| Compound | Case | Theory | Remark | Result |
|---|---|---|---|---|
| O(2×1)/W(110) with threefold-hollow adsorption at θ_O = 0.5 | surface W atom (bonded to 2 O and 10 W, and to Cl of the adsorbate; 1.1 Å below the adsorbate-free surface's top heavy atom; one of 2 alike) beside the adsorbed product of the step HfCl4 → HfCl3* + Cl*, surface coverage 0.88 nm⁻² | r2SCAN+rVV10 | the product may have lower forms | shortest W-O bond distance 2.03 Å; longest W–O bond 2.09 Å; shortest W-W bond distance 2.63 Å; upper end of the W–W bond-length range 3.21 Å; W–Cl bond length to the adsorbate 2.97 Å |
| hydroxylated α-cristobalite SiO2(101) (single silanols, 4.9 OH/nm²) | W atom (in Cl2H2O2W; bonded to 2 O and 2 Cl, and to 2 O of the surface) of the adsorbed product of the step O-WCl3(OH)* + H2O → O-WCl2(OH)2* + HCl (earlier: WCl5 binds at O-H and loses Cl as HCl, then H2O replaces the grafted group's Cl with OH, releasing HCl), surface coverage 0.61 nm⁻² | r2SCAN+rVV10 | the product may have lower forms | shortest W-O bond distance 1.86 Å; longest W–O bond 1.93 Å; shortest W-Cl bond distance 2.26 Å; longest W–Cl bond 2.45 Å; shortest W–O_surf bond distance 1.87 Å; longest adsorbate–surface W–O bond 2.34 Å |